Simulation summary

Formula & Case & Functional & Proportion of the band due to the named motion [%] \\
\hline
α-cristobalite SiO$_2$(101) slab bearing 4.9 single silanols (≡Si-OH) per square nanometer of surface & band of the torsion of OH bonded to Si (one mode per cell) at the reacting site before the step Hf-O-H* + SiCl4 → Hf-O-SiCl3* + HCl (earlier: HfCl4 binds at O-H and loses Cl as HCl, then H2O replaces the grafted group's Cl with OH, releasing HCl (three times)), 1.6 nm² cell & r²SCAN+rVV10 & 76 \\